Ru(0001) surface, no adsorbates or surface termination groups, reaction AlMe2* → AlMe* + Me* (further dissociation; following AlMe3 → AlMe2* + Me*; the grafted Al is bonded to three Ru of the surface), periodic surface cell, 1.01 nm²
functional: rev-vdW-DF2//r²SCAN+rVV10
remark: not checked against measurements; a ligand had already left the adsorbed group, unlike in the equation; the starting fragment isn't quite the equation's; the surface rearranged as it relaxed
ΔEr to the product at the lowest-energy site found: 0.36 eV